{"compound": "O on C's site with added H near the interface of SiO2 on 4H-SiC(11-20)", "system": "2.5 Å into the 4H-SiC from interface 1", "method": "DFT (r2SCAN)", "remark": "one site in one model; shallow levels aren't counted", "stable charge with the Fermi level at the VBM of 4H-SiC [e]": 1, "stable charge with the Fermi level at the CBM of 4H-SiC [e]": -1}